Within ωB97M-V/SMD//B3LYP-D4 with no outer waters, the [Zr(C4H3O6)(OH)2(H2O)2]⁻ anion in water (distorted pentagonal bipyramidal, singlet, ligand bound by 1 alcohol O, 1 alcohol OH and 1 carboxyl O, protonated at coordinated alcohol O; ligand, in any protonation state: L-tartrate) is found to have a largest Zr–water Wiberg bond order of 0.35.